K2Mn2Br7 (space group P-1); r²SCAN+U+rVV10; potassium electric field gradient (EFG) asymmetry parameter: 0.95; manganese electric field gradient (EFG) asymmetry parameter: 0.91